crystal; symmetry; case; functional; remark; result
gallium aluminum nitride (GaAlN2); I-42d; substitutional manganese on the gallium site (Mn_Ga), optimal growth conditions for forming the defect; r²SCAN with HSE06 band edges; -; "defect formation energy at the valence band maximum (q = +2) -1.19 eV; defect formation energy at the valence band maximum (q = +1) -0.14 eV; defect formation energy at the valence band maximum (q = 0) 1.44 eV"
Ge2TeSe; Pm; Pr on Ge's site, site 1a at 0 0 0, in the growth that favours it most; r²SCAN+rVV10 with HSE06 band edges; further charges may be stable; defect formation energy at the valence band maximum (q = -1) 1.95 eV
yttrium aluminum fluoride (YAlF6); Fm-3m; substitutional silicon on the aluminum site (Si_Al), optimal growth conditions for forming the defect; r²SCAN with HSE06 band edges; -; "defect formation energy at the valence band maximum (q = +1) -5.79 eV; defect formation energy at the valence band maximum (q = -1) 10.58 eV"
calcium thiocyanate; C2/c; substitutional europium on the calcium site (Eu_Ca), in equilibrium with the host's decomposition products; r²SCAN with HSE06 band edges; -; "defect formation energy at the valence band maximum (q = +1) -0.99 eV; defect formation energy at the valence band maximum (q = 0) 0.07 eV"
CuHg2AlTe4; Pmn21; Gd on Hg's site, in the growth that favours it most; r²SCAN+rVV10 with HSE06 band edges; -; "defect formation energy at the valence band maximum (q = +1) 0.99 eV; defect formation energy at the valence band maximum (q = -1) 2.50 eV"
barium yttrium oxide (Ba2Y2O5); C2/m; barium interstitial (Ba_i), optimal growth conditions for forming the defect; r²SCAN with HSE06 band edges; further charges may be stable; defect formation energy at the valence band maximum (q = +2) -3.14 eV
barium hafnium oxide (BaHf2O5); C2/m; barium interstitial (Ba_i), optimal growth conditions for forming the defect; r²SCAN with HSE06 band edges; further charges may be stable; defect formation energy at the valence band maximum (q = +2) -4.66 eV
Ca2HfZrO6; P21/c; V on Hf's site, in the growth that favours it most; r²SCAN with HSE06 band edges; -; "defect formation energy at the valence band maximum (q = +1) -2.16 eV; defect formation energy at the valence band maximum (q = 0) 0.60 eV; defect formation energy at the valence band maximum (q = -1) 4.03 eV; defect formation energy at the valence band maximum (q = -2) 8.58 eV"
Bi2Ge3O9; P6_3/m; substitutional antimony on the germanium site (Sb_Ge), optimal growth conditions for forming the defect; r²SCAN with HSE06 band edges; -; "defect formation energy at the valence band maximum (q = +1) -0.89 eV; defect formation energy at the valence band maximum (q = 0) 1.79 eV; defect formation energy at the valence band maximum (q = -1) 3.97 eV"
calcium magnesium oxide (Ca2MgO3); P-3m1; substitutional europium on the calcium site (Eu_Ca), optimal growth conditions for forming the defect; r²SCAN with HSE06 band edges; -; defect formation energy at the valence band maximum (q = 0) 0.69 eV
Ba2ScSbO6; Fm-3m; substitutional tungsten on the antimony site (W_Sb), optimal growth conditions for forming the defect; r²SCAN with HSE06 band edges; -; "defect formation energy at the valence band maximum (q = +1) -3.02 eV; defect formation energy at the valence band maximum (q = 0) 0.92 eV; defect formation energy at the valence band maximum (q = -1) 5.26 eV; defect formation energy at the valence band maximum (q = -2) 9.97 eV"
cubic tricopper nitride; -; substitutional oxygen on the nitrogen site (O_N), in equilibrium with the host's decomposition products; r²SCAN with HSE06 band edges; -; defect formation energy at the valence band maximum (q = +1) 0.23 eV
Aurivillius-phase Bi2W2O9; Pbcn; substitutional cobalt on the tungsten site (Co_W), optimal growth conditions for forming the defect; r²SCAN with HSE06 band edges; further charges may be stable; defect formation energy at the valence band maximum (q = -4) 11.11 eV
tungstia; P2_1/c; substitutional niobium on the tungsten site (Nb_W), optimal growth conditions for forming the defect; r²SCAN with HSE06 band edges; -; defect formation energy at the valence band maximum (q = -1) 2.68 eV
magnesium zinc oxide (MgZn7O8); Cm; hydrogen interstitial (H_i), optimal growth conditions for forming the defect; r²SCAN with HSE06 band edges; -; defect formation energy at the valence band maximum (q = +1) -0.92 eV
YOF; P21/c; O on F's site, in the growth that favours it most; r²SCAN with HSE06 band edges; -; "defect formation energy at the valence band maximum (q = 0) 1.62 eV; defect formation energy at the valence band maximum (q = -1) 2.97 eV"
lithium tantalum niobium oxide (Li4Ta3NbO12); R3; tantalum-on-niobium antisite (Ta_Nb), optimal growth conditions for forming the defect; r²SCAN with HSE06 band edges; -; defect formation energy at the valence band maximum (q = 0) -0.05 eV
hexagonal antiperovskite Ba3SbN; -; antimony-on-nitrogen antisite (Sb_N), optimal growth conditions for forming the defect; r²SCAN+rVV10 with HSE06 band edges; -; "defect formation energy at the valence band maximum (q = +1) 2.63 eV; defect formation energy at the valence band maximum (q = 0) 3.23 eV"
beta-silver vanadium trioxide; Cm; substitutional silicon on the vanadium site (Si_V), 2a site at x = 0.87, y = 0, z = 0.3, in equilibrium with the competing phases the host would decompose into; r²SCAN with HSE06 band edges; -; "defect formation energy at the valence band maximum (q = 0) 2.54 eV; defect formation energy at the valence band maximum (q = -1) 3.35 eV"
indium aluminum nitride (InAlN2); Pna2_1; indium-on-aluminum antisite (In_Al), in equilibrium with the host's decomposition products; r²SCAN with HSE06 band edges; -; defect formation energy at the valence band maximum (q = 0) 0.46 eV
alpha-magnesium pyrovanadate; -; oxygen interstitial (O_i), optimal growth conditions for forming the defect; r²SCAN with HSE06 band edges; -; defect formation energy at the valence band maximum (q = +2) -0.96 eV
manganese aluminum silicide (MnAlSi); I4mm; substitutional nitrogen on the silicon site (N_Si), optimal growth conditions for forming the defect; r²SCAN with HSE06 band edges; further charges may be stable; "defect formation energy at the valence band maximum (q = +1) 4.88 eV; defect formation energy at the valence band maximum (q = 0) 5.88 eV; defect formation energy at the valence band maximum (q = -1) 6.71 eV; defect formation energy at the valence band maximum (q = -2) 7.82 eV; defect formation energy at the valence band maximum (q = -3) 9.07 eV"
CsNbB2O6; Pmn2_1; substitutional barium on the cesium site (Ba_Cs), optimal growth conditions for forming the defect; r²SCAN with HSE06 band edges; further charges may be stable; defect formation energy at the valence band maximum (q = 0) 0.88 eV
h-boron nitride; P6_3/mmc; substitutional rhenium on the boron site (Re_B), optimal growth conditions for forming the defect; r²SCAN+rVV10 with HSE06 band edges; -; "defect formation energy at the valence band maximum (q = +3) 4.03 eV; defect formation energy at the valence band maximum (q = +2) 3.04 eV; defect formation energy at the valence band maximum (q = +1) 4.24 eV; defect formation energy at the valence band maximum (q = 0) 6.52 eV; defect formation energy at the valence band maximum (q = -1) 10.48 eV; defect formation energy at the valence band maximum (q = -2) 15.58 eV"